Simulation summary

interstitial O atom close to the interface of amorphous HfO₂ with single-layer WSe₂, 0.2 Å into the monolayer WSe2 from interface 1, bonded to 1 Hf + 1 Se at charge 0, bonded to 3 Hf at charge -2
functional: HISS
remark: one site in one model; a metastable level in HSE06; the same calculation in HSE06 missed its lab check
CTL (0/-1) referenced to the VBM of single-layer WSe₂: 1.26 eV